DFT results

Task: estimate the harmonic transition-state theory on rev-vdW-DF2 result for breakdown of Mo(CO)6 already adsorbed on molybdenum (321) into Mo(CO)5* and CO* (remark: this method missed its lab check on barriers; no saddle, as the path falls straight to the products).
Answer: log10(k<sub>1</sub>/s⁻¹), forward step, T = 200 °C 9.1, log10(k<sub>1</sub>/s⁻¹), forward step, T = 300 °C 9.8, log10(k<sub>1</sub>/s⁻¹), forward step, T = 400 °C 10.3, log₁₀(k_−1/s⁻¹), reverse step, per site with θ = 1 for each reacting adsorbate, T = 300 °C -0.1 and log10 of the reactive sticking probability at 300 °C 0.0

Task: estimate the harmonic transition-state theory on rev-vdW-DF2 result for the conversion of adsorbed Ru(OH)F4 and adsorbed hydrogen into adsorbed RuF4 and adsorbed H2O on Ru(0001) (remark: this method missed its lab check on barriers; the saddle is only one stage's, and another may be higher; DFT didn't follow the whole path).
Answer: log₁₀(k<sub>1</sub>/s⁻¹), forward step, per site with θ = 1 for each adsorbed reactant, T = 200 °C 1.4, log₁₀(k<sub>1</sub>/s⁻¹), forward step, per site with θ = 1 for each adsorbed reactant, T = 300 °C 3.6, log₁₀(k<sub>1</sub>/s⁻¹), forward step, per site with θ = 1 for each adsorbed reactant, T = 400 °C 5.1 and log₁₀(k_−1/s⁻¹), reverse step, per site with θ = 1 for each reacting adsorbate, T = 300 °C 5.5

Q: What does harmonic transition-state theory on optB88-vdW//rev-vdW-DF2 give for the reaction Rh(C2H4)2(Cp)* → Rh(C2H4)(Cp)* + C2H4* on Rh(111) precovered with 1.3 (Cp) per nm² (slab cell with a surface area of 1.57 nm²) (remark: the same calculation in rev-vdW-DF2 missed its lab check on clean surfaces' barriers; may be too fast, as any rise to the separated fragments isn't counted)?
A: The log10(k<sub>1</sub>/s⁻¹), forward step, T = 200 °C is 5.2, the log10(k<sub>1</sub>/s⁻¹), forward step, T = 300 °C is 7.0 and the log10(k<sub>1</sub>/s⁻¹), forward step, T = 400 °C is 8.2.